DFT results

4H-SiC, Mg_Si-C_i associate, 4H polytype, charge +1, spin 1/2, on the quasi-cubic site of Si, about Cs symmetry, nucleus: C with 3 C at 1.52 to 1.66 Å and 1 Mg at 1.91 Å, part of the defect and with the most spin; PBEsol on HSE06 geometries; isotropic ¹³C hyperfine coupling constant 136 MHz; anisotropic ¹³C HFC A_aniso (A∥ = A_iso + 2A_aniso) 45.8 MHz; N↑ − N↓ in the atom's Voronoi cell 0.430 electrons
Cu(CH3C(O)CHC(CH2)O)(ads) → Cu(ads) + CH3C(O)CHC(CH2)O(ads) on θ-CuAl2(101) (Al/Cu-terminated); optB88-vdW//rev-vdW-DF2 (remark: this method puts whole depositions too far uphill); energy of reaction with all species adsorbed separately -0.31 eV
amorphous 1:1:4 indium-gallium-zinc oxide, O atom (neighbours Ga at 1.88 Å (which has 4 O), Zn at 1.95 Å (4 O), In at 2.16 Å (6 O)), defect-free, melt-quenched sample 6, broadened by 1 eV, energy scale aligned to the experimental peak of ZnO; LAK with a full core hole on r2SCAN geometries (remark: such values missed their lab check; a learned potential made the glass); O K-edge onset energy (σ = 0.25 Mb) 531.82 eV; spectral centroid Ec of the oxygen K-edge absorption in the range 528 to 548 eV 538.42 eV; photon energy of the 1st of 2 absorption maxima at the oxygen K edge 533.5 eV; O K-edge NEXAFS peak energy (2nd peak out of 2) 538.1 eV
bare (111)-oriented Rh, band of the symmetric Rh-Si stretch of Si bonded to three Rh (one mode per cell) at the reacting site after the step SiH3* → SiH2* + H* (earlier: SiH4 dissociates at its bond to H), slab model with a cell area of 1.0 nm²; r2SCAN+rVV10 (remark: two H had left the Si atom beforehand, which the equation doesn't show; the product may have lower forms); average length of the bonds undergoing the stretching vibration 2.298 Å; axial component of the bond's Cartesian interatomic force constant 7.2 eV/Å²
the product complex of the gas-phase protolysis Ni(CH2CHCH2)Cp + CH3CH2OH → Ni(CH3CH2O)Cp + CH3CHCH2, singlet; PBE0-D3(BJ)//ωB97X-D3(BJ) (remark: not checked against measurements); enthalpy at 298 K with respect to the infinitely separated reactants -0.4 kJ mol⁻¹
hexagonal La2O3 (P-3m1), F on O's site next to N on O's site, charge -2, at a 6-fold site of O and a 4-fold site of O, C1 symmetry, local vibrational mode: the only one; r²SCAN (remark: its lab check passed, but had no case like this; may lie within the host's longitudinal optical band); harmonic frequency ω 582 1/cm; harmonic mode frequency ω (70-site supercell, Brillouin zone sampled at one point) 591 1/cm; ν̃_harm (¹⁴N → ¹⁵N at the defect's N) 568 1/cm
gas-phase ligand exchange TaCp(CO)4 + AlH3 → TaH(CO)4 + AlH2Cp; transition-state theory with Eckart tunneling on ωB97M-V//ωB97X-D3(BJ) (remark: not checked against measurements; in ωB97M-V at 300 °C it's limited by the products' separation, so only an upper bound); decadic logarithm of the fraction of reactive collisions in the infinite-pressure limit at 100 °C -30.8; decadic logarithm of the fraction of reactive collisions in the infinite-pressure limit at 200 °C -23.8; decadic logarithm of the fraction of reactive collisions in the infinite-pressure limit at 300 °C -19.2; decadic logarithm of the fraction of reactive collisions in the infinite-pressure limit at 400 °C -16.0
Si (Fd-3m), interstitial Ga at the perfect screw dislocation, Burgers vector 1/2⟨110⟩, line along ⟨110⟩, core structure: glide set, reconstructed with a double period, one defect per 15.4 Å of line; r²SCAN; Ga nearest-neighbour distance at the dislocation core (q = 0) 2.35 Å; Löwdin atomic charge of Ga at the dislocation core (defect charge state 0) 0.00 e; Hirshfeld-projected atomic moment of gallium at the dislocation core for defect charge 0 0.04 μ_B; distance of the lowest-energy site from the dislocation core centre, charge state 0 0.6 Å; excess Voronoi cell volume in the defect-free core at its preferred segregation site (charge state 0) 4.7 %
corundum (Al2O3), Cl_O-Cl_O associate, charge +1, spin 1/2, about C1 symmetry, nucleus: O with 4 Al at 1.80 to 2.01 Å, 1.8 Å from the atom with the most spin; DD-PBE0 on HSE06 geometries (remark: this charge is never the stable one; the sign means little, as η is near 1); ¹⁷O CQ -1.63 MHz
a-GeO2, one NH3 molecule, at one cell's bottleneck, in a ring of 7 Ge and 7 O atoms, centred 1.79 Å from the nearest atom of the undisturbed glass, closest contact H to O 1.69 Å; r2SCAN+rVV10 (remark: a learned potential made the glass; a lower path may be missing); diffusion jump length λ 4.3 Å; greatest start-to-end displacement of an atom of the glass matrix in the activated hop 1.2 Å; Em of that single hop from its higher-energy site (coarser settings) 1.04 eV; single-hop migration barrier from the deeper site (coarser settings) 1.23 eV
pyridine adsorbed on Pt(111), with a quarter layer of O in fcc hollows (2×2), coverage 0.94 per nm², reacted: split into C5H4N (on O and Pt) and H (on Pt), 1 C-H bond opened; rev-vdW-DF2 (remark: not checked against measurements; other products may be lower); reactive adsorption energy relative to the gas-phase molecule (negative = exothermic) -2.03 eV
alpha-cristobalite SiO2 (101) surface, single silanol coverage 4.9 /nm², reaction O-H* + Sb(NMe2)3 → O-Sb(NMe2)2* + HNMe2 (first ligand exchange), 1.63 nm² simulation cell; r2SCAN+rVV10; zero-point vibrational contribution to the activation energy out of the adsorbed precursor state -0.07 eV; zero-point vibrational energy (ZPVE) correction to the TS energy, relative to the separated reactants -0.07 eV; ZPE contribution to the adsorption energy of the precursor state before reaction 0.01 eV; ZPE(separated products) − ZPE(separated reactants) 0.01 eV
AlIr (Pm-3m), Bi at the Al position; optB86b-vdW on r2SCAN geometries (remark: not checked against measurements); Bi impurity formation energy, referenced to bulk Bi and bulk Al 6.26 eV
Σ3 (112)[1-10] symmetric tilt grain boundary in L1₂ Al3Sc with Ni at the Al site, solute coverage of 0.61 nm⁻²; PBEsol (remark: not checked against measurements); segregation energy at the most favourable site relative to the corresponding bulk Al3Sc site, negative if bound -0.21 eV
InN(000-1):H, reaction SiH4(g) + H* → SiH3* + H2(g) (exchange with a surface group; the molecule's H atom bonds to the surface group's H atom, and the rest of the molecule stays on the surface) at a surface N atom, θ_H = 0.75 ML, cell area 1.30 nm²; transition-state theory on HSE06-D3(BJ)//r2SCAN+rVV10 (remark: not checked against measurements); lg(r/s⁻¹) per free surface site, gas → TS, 1 Torr, 400 °C 3.1; lg(r/s⁻¹) per free surface site, gas → TS, 1 Torr, 550 °C 3.1; lg(r/s⁻¹) per free surface site, gas → TS, 1 Torr, 700 °C 3.2; lg(k/s⁻¹), adsorbed state → TS, at 400 °C 7.8; lg(k/s⁻¹), adsorbed state → TS, at 550 °C 8.9; lg(k/s⁻¹), adsorbed state → TS, at 700 °C 9.6
MgZnSe2 (#115), Ar_i center, chemically ordered alloy; r2SCAN+rVV10; closest argon–zinc distance, charge state +2 2.73 Å; closest argon–magnesium distance, charge state 0 2.51 Å
amorphous 2:1:1 indium-gallium-zinc oxide, O atom (bonded to 1 In and 3 Ga; 3.03 Å from the defect) at an O vacancy with one H 2.1 Å away (charge -1; as H on metal; the missing O was bonded to 2 Ga and 1 Zn; the metals nearest to the vacant site are Ga at 1.6 Å, Zn at 1.9 Å, Ga at 1.9 Å, Ga at 2.7 Å and Zn at 3.4 Å); LAK on r2SCAN geometries (remark: such values missed their lab check; a learned potential made the glass; it may ionize in a larger cell; metals trap two of the electrons, and in HSE06 such forms are almost never as stable as charge +1); ¹⁷O C_Q -1.62 MHz
adjacent Nb-on-W and P-on-S substitution pair in suspended monolayer 2H-WS2; r2SCAN+rVV10 (remark: not checked against measurements); formation energy when neutral (from bcc Nb, black P, bcc W and α-S) 1.52 eV
SnO2:Mn (P42/mnm, 4.17% of the Sn sublattice, [Mn] = 1.1×10²¹ cm⁻³), neutral dopants arranged periodically, fixed undoped r2SCAN cell, without spin-orbit interaction; r²SCAN (remark: not checked against measurements); computed bandgap shift upon doping, measured between the host-like band edges 0.035 eV
WOCl4 on clean Mo(110), molecular adsorption, coverage 0.89 nm⁻²; r2SCAN+rVV10 (remark: partly dissociated, with a bond stretched by over 18%; at best metastable, as a reacted form is lower in r2SCAN+rVV10); E_def(surface) 0.56 eV; adsorbate deformation energy 5.79 eV; E_int between the deformed adsorbate and surface -11.85 eV; ΔEc,nl on adsorption (nonlocal dispersion term) -0.87 eV; ΔZPE_ads -0.02 eV; highest harmonic wavenumber of the adsorbate 477 1/cm
bare GaP(110), etch step *Ga + *PH2 + HCl(g) → *Ga-Cl + PH3(g) (HCl turning PH2 into PH3; once the site has reacted with 2 HCl), 1.25 nm² cell; ωB97M-V//r2SCAN+rVV10 (remark: not checked against measurements; a lower path may exist; the saddle may be that of another motion); forward activation barrier starting from the adsorbed reactant 0.88 eV; TS energy relative to separated reactants 0.50 eV; ETS − E_products(ads) 0.89 eV
m-HfO2, Ta_Hf-Y_Hf associate, charge 0, atom: Y with 7 O at 2.16 to 2.33 Å, part of the defect; r²SCAN; ground-state Bader charge of Y 2.23 e
zircon-type HfSiO4, P_Si-Y_Hf associate, charge -1, spin 1/2, about C1 symmetry, nucleus: O with 1 P at 1.58 Å, 1 Hf at 2.24 Å and 1 Y at 2.32 Å, 1.58 Å from the atom with the most spin; HSE06 (remark: this charge is never the stable one); atomic p spin population ρp (PAW sphere) 0.011 electrons
layered hexagonal (held flat) ZnO with Li on 16.7% of the cation sites and Y on 16.7% of the cation sites, stress-free, one quasi-random Zn32Li8Y8O48 cell; HSE06 on r2SCAN+rVV10 geometries (remark: not checked against measurements); energy relative to the wurtzite-type (B4) structure 71.6 meV per formula unit